First-principles data

Formula & System & Method & Remark & A_iso(¹¹⁵In) [MHz] & Anisotropic ¹¹⁵In hyperfine interaction constant b (A∥ = a + 2b) [MHz] \\
\hline
cubic indium(III) oxide & H at an interstitial site adjacent to a vacancy on the In sublattice, charge -1, spin 1/2, on the In site with 6 O at a mean 2.19 Å, about C1 symmetry, nucleus: In with 6 O at 2.13 to 2.26 Å, 4.77 Å from the atom with the most spin & PBEsol on HSE06 geometries & this charge is never the stable one; the isotropic part lacks core polarization & -46.3 & 2.64 \\